{"formula": "InGaZnO4 (amorphous)", "case": "O atom (bonded to 2 Ga and 2 Zn at 1.88 to 2.08 Å), undefected host, quenched structure no. 4", "xc": "r2SCAN with semicore states", "remark": "such values missed their lab check; a learned potential made the glass", "¹⁷O C_Q [MHz]": 2.31}